DFT results

calcium rhodium hydride Ca3Rh2H (space group C2/c) by r2SCAN meta-GGA -> mean Bader atomic volume of calcium 15.1 Å^3, mean Bader atomic volume of rhodium 33.8 Å^3, mean Bader atomic volume of hydrogen 6.5 Å^3
Fr3AmSb2O6 (space group P-3m1) by r2SCAN meta-GGA -> mean Bader atomic volume of francium 38.6 Å^3, mean Bader atomic volume of americium 18.1 Å^3, mean Bader atomic volume of antimony 28.3 Å^3, mean Bader atomic volume of oxygen 16.3 Å^3
V-Pd-Al compound VPd5Al (space group P4/mmm) by r2SCAN meta-GGA -> mean Bader atomic volume of vanadium 10.2 Å^3, mean Bader atomic volume of palladium 18.1 Å^3, mean Bader atomic volume of aluminum 5.5 Å^3
XA-type Fe2NiAl by r2SCAN meta-GGA -> mean Bader atomic volume of iron 12.8 Å^3, mean Bader atomic volume of nickel 14.8 Å^3, mean Bader atomic volume of aluminum 6.0 Å^3
Pt(NH3)4Cl2·4NH3 (space group P21/c) by r2SCAN+rVV10 -> mean Bader atomic volume of platinum 26.6 Å^3, mean Bader atomic volume of nitrogen 17.1 Å^3, mean Bader atomic volume of hydrogen 3.6 Å^3, mean Bader atomic volume of chlorine 32.7 Å^3
Zr-Ru-In compound Zr4Ru2In5 (space group P2/m) by r2SCAN meta-GGA -> mean Bader atomic volume of zirconium 15.7 Å^3, mean Bader atomic volume of ruthenium 21.5 Å^3, mean Bader atomic volume of indium 25.5 Å^3
Hf5Si3N (space group P63/mcm) by r2SCAN meta-GGA -> mean Bader atomic volume of hafnium 13.7 Å^3, mean Bader atomic volume of silicon 21.7 Å^3, mean Bader atomic volume of nitrogen 11.6 Å^3
Sc-Co-Pt compound Sc2CoPt (space group P4/mmm) by r2SCAN meta-GGA -> mean Bader atomic volume of scandium 10.4 Å^3, mean Bader atomic volume of cobalt 20.5 Å^3, mean Bader atomic volume of platinum 25.3 Å^3
Al2PuCmO6 (space group Cm) by r2SCAN+U -> mean Bader atomic volume of aluminum 3.0 Å^3, mean Bader atomic volume of plutonium 16.3 Å^3, mean atomic basin volume of curium from Bader analysis 15.7 Å^3, mean Bader atomic volume of oxygen 11.3 Å^3
Td-tantalum iridium tetratelluride by r2SCAN+rVV10 -> mean Bader atomic volume of iridium 19.4 Å^3, mean Bader atomic volume of tantalum 14.9 Å^3, mean Bader atomic volume of tellurium 31.5 Å^3
barium silver silicide Ba5AgSi2 (space group I4/mcm) by r2SCAN meta-GGA -> mean Bader atomic volume of barium 36.1 Å^3, mean Bader atomic volume of silver 54.2 Å^3, mean Bader atomic volume of silicon 39.2 Å^3
KNaCdO2 (space group C2/c) by r2SCAN meta-GGA -> mean Bader atomic volume of potassium 20.6 Å^3, mean Bader atomic volume of sodium 8.8 Å^3, mean Bader atomic volume of cadmium 18.6 Å^3, mean Bader atomic volume of oxygen 18.9 Å^3
lanthanum platinum aluminum germanide LaPtAlGe2 (space group I4mm) by r2SCAN meta-GGA -> mean Bader atomic volume of lanthanum 22.0 Å^3, mean Bader atomic volume of platinum 26.5 Å^3, mean Bader atomic volume of aluminum 9.7 Å^3, mean Bader atomic volume of germanium 21.3 Å^3
strontium lead selenide Sr5PbSe6 (space group C2/m) by r2SCAN+rVV10 -> mean Bader atomic volume of strontium 19.5 Å^3, mean Bader atomic volume of lead 26.2 Å^3, mean Bader atomic volume of selenium 39.8 Å^3
Ca-Pd-Pt compound Ca3PdPt (space group P21/c) by r2SCAN meta-GGA -> mean Bader atomic volume of calcium 16.1 Å^3, mean Bader atomic volume of palladium 42.5 Å^3, mean Bader atomic volume of platinum 40.4 Å^3
PbInIO6 (space group P312) by r2SCAN meta-GGA -> mean Bader atomic volume of lead 22.4 Å^3, mean Bader atomic volume of indium 12.1 Å^3, mean Bader atomic volume of iodine 8.6 Å^3, mean Bader atomic volume of oxygen 15.2 Å^3